First-principles data

At the optPBE-vdW level, neutral interstitial Se in MnSe2O5 [C2/c, #15] (32-atom supercell, elemental reference states) (remark: doubtful: it includes the strain energy of another functional's geometry) shows a formation energy of 2.8 eV.
At the DFT-PBEsol level, Co2NiCu(11-20) [R3m, #160] (film 4.9 angstroms in thickness) shows a computed band gap of 0.0 eV.
According to DFT-HSE06, a neutral Ti vacancy in TiWSi [Pnma] (24-atom cell) has a density of states within about 0.4 eV of the Fermi level of 0.278 states/eV per atom.
At the HISS+SOC level, the (110) surface of Ti3Zn2Ga [P4/mmm] (4.0 Å film) shows a computed band gap of 0.0 eV.
According to DFT-PBEsol, La2AlSi [Pmc21] (remark: without LO-TO splitting) has a highest zone-center phonon frequency of 332 cm-1.
At the BEEF-vdW level, FePd3Cu [C2/m, #12] shows a density of states within about 0.4 eV of the Fermi level of 0.761 states/eV per atom, a spin polarisation near the Fermi level of -33.36 % and a largest spin moment on one atom of 2.984 μB.
According to DFT-r2SCAN, Ti2CrCo [P4/mmm, #123] has a density of states within about 0.4 eV of the Fermi level of 0.912 states/eV per atom.
According to BLYP, Ti4Mn4Co4Sn3Ge [P-43m] (remark: doubtful: it includes the strain energy of another functional's geometry) has a formation energy of -0.1 eV/atom.
At the DFT (LDA) level, CaZr4Zn5(101) [P4/mmm, #123] (film 9.9 angstroms in thickness) (remark: doubtful: it includes the strain energy of another functional's geometry) shows a surface energy of 1.8 J/m2.
At the DFT (LDA) level, Cl substituting for S in Ti2S3 (titanium(III) sulfide) [R-3, #148] (substituted fraction x = 1/18) (remark: doubtful: it includes the strain energy of another functional's geometry) shows a substitution energy of 0.0 eV.
According to HISS, Sr2SnS3(100) [C2/c, #15] (film 12.6 angstroms in thickness) has an electron affinity of 1.4 eV.
At the HSE12s level, a neutral Y vacancy in YScInN3 [P2/m, #10] (24-site supercell) (remark: doubtful: the run may have ended in a false, metastable or unconverged electronic or spin state) shows a computed widest gap near the Fermi level of 1.156 eV, a net spin moment of the cell of 0.485 μB and a largest spin moment on one atom of 0.398 μB.
At the SCAN+rVV10 level, Rb5KAsBi [P3m1, #156] shows a formation energy of -0.4 eV/atom.
According to CAM-B3LYP, GaAl4B3N8 [Cm] has a computed widest gap near the Fermi level of 8.888 eV and a computed gap between filled and empty levels of 8.888 eV.
According to PET-OMat-S (machine-learned potential), AgRh3Ni4Pt [Cm, #8] has a bulk modulus of 180 GPa.
At the DFT-HSE06 level, Sc3Ti2TaN6 [C2/m, #12] shows a density of states within about 0.4 eV of the Fermi level of 0.258 states/eV per atom.
According to DFT-PBEsol, Nb2Co7(001) [C2/m, #12] (film 11.7 angstroms in thickness) has a net magnetic moment of 0.8 μB/atom.
At the DFT-r2SCAN level, the (100) surface of CaScPt2Al [I-4m2] (6.2 Å film) shows a work function of 3.5 eV.
At the PET-OMat-S (machine-learned potential) level, a neutral Sb vacancy (site 1 of 5) in Ga6PSb5 [Pm, #6] (24-atom supercell, elemental reference states) shows a formation energy of 2.3 eV.
At the DFT-r2SCAN level, a neutral Al vacancy (next to 6 Al, 1 Ir and 6 Pd) in IrPd3Al4 [R3, #146] (32-site supercell) shows a density of states within about 0.4 eV of the Fermi level of 0.380 states/eV per atom.
At the MACE-MPA-0 (machine-learned potential) level, Ta2NbAsP2(010) [Amm2, #38] (film 5.0 angstroms in thickness) shows a surface energy of 2.0 J/m2.
According to HSEsol, ordered NbS0.5Se1.5 [P-6m2, #187] has a density of states within about 0.4 eV of the Fermi level of 0.617 states/eV per atom.
According to r²SCAN+D3(BJ), a two-dimensional structure of VSnSe4 [C2/m, #12] (1-layer-thick film) has a mean distance to the nearest neighbour of 2.560 Å, a height between the outermost atoms of 3.251 Å, a lattice constant a of 3.595 Å and a lattice constant b of 12.68 Å.
At the DFT-HSE06 level, I substituting for Te in kotulskite (palladium monotelluride) (substituted fraction x = 1/16) shows a substitution energy of 0.7 eV.
At the r²SCAN+SOC level, 2H-silver aluminate(10-10) (film 12.5 angstroms in thickness) shows an ionization energy of 5.3 eV.
At the DFT-PBEsol level, neutral Ca on the Zn site in SrCaNiZn [R3m, #160] (28-atom supercell, elemental reference states) shows a formation energy of 1.5 eV.
At the DFT-HSE06 level, the (110) surface of YSc4Pd5 [P4/mmm] (7.0 Å film) shows a computed band gap of 0.0 eV.
At the DFT-r2SCAN level, Ti2MoP2 [P4/mbm] shows a formation energy of -1.0 eV/atom.
At the r²SCAN+D3(BJ) level, In2Al3GaSe6 [Cm, #8] shows a formation energy of -0.7 eV/atom.
According to DFT-HSE06, a two-dimensional structure of Pb3CdSSe3 (remark: doubtful) has an ionization energy of 4.9 eV.
According to PBEsol+DMFT, Bi substituting for Ni in NiWO4 [P2/c] (1 in 4) (remark: not the ground state) has a largest lasting moment of a d shell in the paramagnet of 1.875 μB and a largest instantaneous moment of a d shell of 1.915 μB.
At the DFT-PBEsol level, SrAu3Sn2(110) [C2/m, #12] (film 9.2 angstroms in thickness) shows a computed band gap of 0.0 eV.